Computed values

V_O with added F near the a-SiO₂/a-InGaZnO₄ interface (model 2), in the amorphous InGaZnO₄, 2.3 Å away from interface 1; HSE06 (remark: one site in one model; shallow levels aren't counted); most stable charge state over the full EF range of the a-InGaZnO₄ bandgap 1 e